{"compound": "hydroxylated MgO(111), with 13.1 bridging OH per nm²", "system": "reaction O-H* + O-Mg(EtCp)* → (O)2Mg* + EtCpH (later ligand exchange; following O-H* + Mg(EtCp)2 → O-Mg(EtCp)* + EtCpH; the grafted Mg is bonded to one O and two OH of the surface), simulation box cross-sectional area: 0.91 nm2", "method": "HSE06-D3(BJ)//r2SCAN+rVV10", "remark": "not checked against measurements", "reaction energy ΔE with the products at infinite separation [eV]": 2.96}
{"compound": "CH2CH2I(ads) → C2H4(ads) + I(ads) on the Pt(111) surface", "method": "RPBE//rev-vdW-DF2", "remark": "not checked against measurements", "reaction energy relative to isolated adsorbed species, without coadsorbate interactions [eV]": -1.35}